Calculated properties

Formula & Space group & Case & Theory & Net moment [μB per atom] \\
\hline
Gd2SeP & R-3m & +1.5% biaxial strain in the (0001) plane & DFT (PBE) & 0.0 \\
BiRuO3 & Pm-3m & - & DFT (PBEsol) & 0.2 \\